{"compound": "perovskite-type SrTiO3", "system": "(111) film at +3% biaxial strain, space group Cc, pseudocubic axes a ≤ b ≤ c", "method": "PBEsol on r²SCAN+rVV10 geometries", "remark": "not checked against measurements", "mean Sr Born charge Z* parallel to a [e]": 2.56, "mean Sr BEC along b [e]": 2.56, "mean Z*_cc(Sr) [e]": 2.56, "mean Ti Born charge Z* parallel to a [e]": 6.25, "mean Ti BEC along b [e]": 6.42, "mean Z*_cc(Ti) [e]": 6.43}
{"compound": "periodic (110) heterostructure of alternating SrTiO3 and BaTiO3 perovskite layers", "system": "1 and 1 cation planes in turn, stress-free, space group Pm, pseudocubic axes a ≤ b", "method": "PBEsol on r²SCAN+rVV10 geometries", "remark": "not checked against measurements", "mean Sr Born charge Z* parallel to a [e]": 2.61, "mean Sr BEC along b [e]": 2.61, "mean Z*_cc(Sr) [e]": 2.57, "mean Ba Born charge Z* parallel to a [e]": 2.77, "mean Ba BEC along b [e]": 2.77, "mean Z*_cc(Ba) [e]": 2.74}
{"compound": "perovskite-type SrHfO3", "system": "(001) thin film at a biaxial misfit strain of 0%, Pnma symmetry, a ≤ b in pseudocubic notation", "method": "PBEsol on r²SCAN+rVV10 geometries", "remark": "not checked against measurements", "mean Sr Born charge Z* parallel to a [e]": 2.53, "mean Sr BEC along b [e]": 2.48, "mean Z*_cc(Sr) [e]": 2.53, "mean Hf Born charge Z* parallel to a [e]": 5.72, "mean Hf BEC along b [e]": 5.72, "mean Z*_cc(Hf) [e]": 5.71}
{"compound": "perovskite SrSnO3", "system": "(111) film at -2% biaxial strain, space group P21/c, pseudocubic axes a ≤ b ≤ c", "method": "PBEsol on r²SCAN+rVV10 geometries", "remark": "not checked against measurements", "mean Sr Born charge Z* parallel to a [e]": 2.50, "mean Sr BEC along b [e]": 2.54, "mean Z*_cc(Sr) [e]": 2.54, "mean Sn Born charge Z* parallel to a [e]": 4.27, "mean Sn BEC along b [e]": 4.26, "mean Z*_cc(Sn) [e]": 4.26}